[rev-vdW-DF2] CH3O_ad → HCHO_ad + H_ad on RhSi(011) (MnP-type, Si-terminated, axes b < a < c) (remark: not checked against measurements): reaction energy (each species adsorbed separately) = 0.60 eV
[r²SCAN ΔSCF on r²SCAN+rVV10 geometries] bare monoclinic ZrO2(-111), Cl atom (in AlCl2; bonded to Al) of reacted AlCl3 (split into AlCl2 (on O and Zr) and Cl (on Zr)), coverage 0.75 per nm² (remark: not checked against measurements; other products may be lower): core-level Cl 2p3/2 binding-energy shift (relative to Cl bonded to Al in gaseous AlCl3) = -2.64 eV, initial-state part of the Cl 2p3/2 shift (relative to Cl bonded to Al in gaseous AlCl3) = -1.56 eV, final-state (screening) part of the Cl 2p3/2 shift (relative to Cl bonded to Al in gaseous AlCl3) = -1.08 eV
[PBEsol] layered hexagonal (held flat) GaN with Ca on 8.33% of the cation sites and Zr on 8.33% of the cation sites, stress-free, one quasi-random Ga40Ca4Zr4N48 cell (remark: not checked against measurements): energy relative to the wurtzite phase = 316.0 meV per formula unit
[HSE06] diamond cubic Si (No. 227), Ta_i, lowest-energy structure on the migration pathway (remark: the same calculation in r2SCAN missed its lab check): relaxation volume (charge +1, Fermi level at the valence band top) = 8.9 Å³, relaxation volume (charge +1, Fermi level at the conduction band bottom) = 6.1 Å³
[HSE06] α-quartz SiO2 (P3221), interstitial Cu: distance from the Cu atom to its nearest neighbour, O (charge +2) = 1.89 Å, distance from the Cu atom to its nearest neighbour, O (charge +1) = 1.91 Å, distance from the Cu atom to its nearest neighbour, O (charge -1) = 2.11 Å
[rev-vdW-DF2] Zr(N(CH3)2)2Cp adsorbed on Si-terminated ZrSi2(021) (axes c < a < b): net Bader charge on the adsorbate = 0.10 e, work function change on adsorption (one adsorbate per 1.53 nm²) = -0.90 eV, highest harmonic wavenumber of the adsorbate = 3151 cm-1
[B2GP-PLYP-D3(BJ)//ωB97X-D3(BJ)] gas-phase ion-pair process e⁻ + RuCl(NH2) → RuCl⁺ + NH2⁻ + e⁻ (remark: not checked against measurements): thermochemical threshold energy at 0 K = 10.58 eV
[HSE06] O vacancy with 2 neighboring O replaced by 2 N, near the a-SiO2/a-InGaZnO4 interface, 1.2 Å from interface 2 on the amorphous InGaZnO4 side (remark: one site in one model): net spin moment (charge state 0) = 0.00 μB
[r2SCAN] RuAl (No. 221), free-standing (110) nanofilm (thickness 1.48 nm), 7 monolayers (remark: not checked against measurements; magnetic here, unlike the bulk, perhaps spuriously): excess energy over the bulk crystal (0 K) = 0.273 eV/atom, excess energy per nominal surface area (0 K) = 2.44 J/m²
[r2SCAN] Ge (No. 227), oxygen interstitial at the 90° Shockley partial, Burgers vector 1/6⟨112⟩, line along ⟨110⟩, glide plane (111), core structure: glide set, with the double-period reconstruction, one defect per 16.1 Å of line (remark: this method missed its lab check in Si): binding energy to the dislocation (positive if they attract, Fermi level 0.02 eV above the valence band) = 0.95 eV, binding energy to the dislocation (positive if they attract, Fermi level 0.24 eV above the valence band) = 0.95 eV
[binary-encounter-Bethe (BEB) theory on Hartree-Fock orbitals with an ωB97M-V threshold] gaseous BF(NH2)2, name: diaminofluoroborane (remark: not checked against measurements): total electron-impact ionization cross section at 10 eV = 0.0247 Å², total electron-impact ionization cross section at 12 eV = 0.263 Å², total electron-impact ionization cross section at 15 eV = 0.763 Å², total electron-impact ionization cross section at 20 eV = 1.86 Å², total electron-impact ionization cross section at 30 eV = 4.16 Å², total electron-impact ionization cross section at 50 eV = 6.44 Å²
[RPBE//rev-vdW-DF2] dissociation of adsorbed HCOO into adsorbed CO2 and H on Ir(211) (remark: not checked against measurements): reaction energy (each species adsorbed separately) = 0.12 eV
[ωB97M-V//ωB97X-D3(BJ)] gaseous SiH(CO), name: carbonylhydridosilicon (remark: not checked against measurements): adiabatic electron affinity = 1.43 eV
[rev-vdW-DF2] SiH2F/IrSi(011), Si-terminated, axes b < a < c (remark: some starts fell apart, so it may be short-lived): net Bader charge on the adsorbate = 0.54 e, work function change on adsorption (one adsorbate per 1.57 nm²) = 0.04 eV, highest harmonic wavenumber of the adsorbate = 2107 cm-1
[ωB97M-V//ωB97X-D3(BJ)] gaseous AlMe2(NHMe), name: dimethyl(methylamido)aluminium: vertical ionization energy = 8.74 eV
[ωB97M-V/C-PCM//B3LYP-D4 with no outer waters and a literature proton hydration energy] reaction [Ga(C2H7O7P2)(H2O)4]²⁺ ⇌ [Ga(C2H6O7P2)(H2O)4]⁺ + H⁺ in aqueous solution, ligand, in any protonation state: 1-hydroxyethane-1,1-diphosphonate (remark: the same calculation in ωB97M-V/SMD missed its lab check): pKa at 25 °C = -11.0
[r²SCAN on r²SCAN+rVV10 geometries] bare non-crystalline InGaZnO4, surface Ga atom (bonded to 4 O, and to O of the adsorbate; 2.2 Å below the adsorbate-free surface's top heavy atom) beside intact adsorbed MoO2Cl2, θ = 0.86 nm⁻² (remark: one small patch, and a learned potential made the glass; partly dissociated, with a bond stretched by over 18%; at best metastable, as a reacted form is lower): Bader charge of Ga (ground state) = 1.94 e, Bader charge of Ga (with the core hole, counting its charge) = 2.33 e
[RPBE] interstitially dissolved B at the [001] symmetric tilt Σ5 (310) boundary in CsCl-type NiAl, areal solute density 1/0.78 nm⁻² (remark: not checked against measurements): segregation energy from an interstitial site in bulk NiAl (negative if bound) (most stable site) = -3.10 eV
[RPBE ΔSCF on r²SCAN+rVV10 geometries] pristine Ru(0001), O atom (bonded to Mo, and to Ru of the surface; one of 2 alike) of intact adsorbed MoO2Cl2, θ = 0.99 nm⁻² (remark: not checked against measurements; partly dissociated, with a bond stretched by over 18%; at best metastable, as a reacted form is lower): core-level O 1s binding-energy shift (relative to O bonded to Mo in gaseous MoO2Cl2, after adding the adsorbate-free surface's work function) = -3.52 eV
[optB88-vdW//rev-vdW-DF2] adsorbed CHCHCHC(C)C on Ni/Si-terminated NiSi(111) (remark: the same calculation in rev-vdW-DF2 missed its lab check): formation energy (against CH4(g) and H2(g)) = 8.29 eV
[harmonic transition-state theory on r²SCAN+rVV10//rev-vdW-DF2] Ir(CH2CHCH2)3(ads) → Ir(CH2CHCH2)2(CH2CHCH)(ads) + H(ads) on IrAl(110) with mixed Al/Ir termination (remark: the same calculation in rev-vdW-DF2 missed its lab check on barriers; the barrier may be too low, as DFT didn't follow the whole path): log10 of the forward rate constant in s⁻¹ (200 °C) = 10.3, log10 of the forward rate constant in s⁻¹ (300 °C) = 10.8, log10 of the forward rate constant in s⁻¹ (400 °C) = 11.1, log10 of the backward rate constant in s⁻¹ (300 °C, per site at unit coverages) = -15.5, log10 of the reaction probability per collision from the gas (300 °C) = -0.1
[HSE06 (partly with r²SCAN force constants) + T-matrix and Boltzmann transport] cubic diamond (C), Cl_C, defect charge +2, spin moment 1 μ_B, 1×10²⁰ defects per cm³, phonon-electron scattering not included (remark: the same calculation in r2SCAN missed its lab check on dopants that give free carriers; leaves out scattering by the defect's spin or reorientation; from a small supercell, whose images affect the defect strongly; the force constants are rough): mean phonon-defect scattering rate from the mass change alone (4 THz) = 0.17 ns⁻¹, mean phonon-defect scattering rate from the mass change alone (6 THz) = 1.1 ns⁻¹, mean phonon-defect scattering rate from the mass change alone (8 THz) = 4.6 ns⁻¹, mean phonon-defect scattering rate from the mass change alone (12 THz) = 73 ns⁻¹, mean phonon-defect scattering rate from the mass change alone (16 THz) = 140 ns⁻¹, mean phonon-defect scattering rate from the mass change alone (24 THz) = 67 ns⁻¹
[optB88-vdW//r²SCAN+rVV10] amorphous Al2O3 film surface with an areal OH density of 7.2/nm², reaction OH* + OctPO3H2 → C8H18O3P* + H2O (OctPO3H2 = octylphosphonic acid), A = 2.22 nm² per cell (remark: not checked against measurements; one patch of a glass that a learned potential made; the path is probably at a poor site; the slab has a lower form): reaction energy (from the separated reactants to the separated products, with the surface annealed) = -1.48 eV
[PBEsol] rocksalt-structured Al0.67Sc0.33N with substitutional Y at a cation fraction of 4.17%, 0 GPa, Al30Sc16Y2N48 quasirandom supercell, single configuration (remark: not checked against measurements): lattice constant a = 4.254 Å